Si5S6 (C2/m, no. 12), -1.6% uniaxial strain along [100] / HSE06 hybrid DFT / near-Fermi-level density of states (DOS, window half-width ≈ 0.4 eV): 0.233 states/eV per atom
Cu2ZnGeSTe3 (Cm, no. 8) / optPBE-vdW / near-Fermi-level density of states (DOS, window half-width ≈ 0.4 eV): 0.153 states/eV per atom
gold copper sulfide AuCuS (Cmcm, no. 63) / DFT-LDA / near-Fermi-level density of states (DOS, window half-width ≈ 0.4 eV): 0.069 states/eV per atom
Ta8Ru3In intermetallic (P4/mmm, no. 123) / DFT-LDA / near-Fermi-level density of states (DOS, window half-width ≈ 0.4 eV): 0.876 states/eV per atom